{"compound": "Cd2SSe", "space_group": "P-4m2", "system": "-1.2% biaxial strain in the (001) plane", "method": "GGA-PBE", "volume [Å³/atom]": 27.5}
{"compound": "trigonal As1 Au3 Cl1 Cs1", "space_group": "P3m1, trigonal", "method": "PET-MAD-S 1.6+D3(BJ) (machine-learned potential)", "remark": "doubtful: it relaxed to a cell whose proportions differ from the given one's by over 8%", "formation energy [eV/atom]": -0.41}
{"compound": "TiMoCo4", "space_group": "F-43m", "method": "EAM (force field)", "bulk modulus [GPa]": 166}
{"compound": "HfZrO4", "space_group": "P21", "system": "+2.4% biaxial strain in the (010) plane", "method": "GGA-PBEsol", "remark": "doubtful", "hole mass (harmonic mean over directions) [m_e]": 2.721}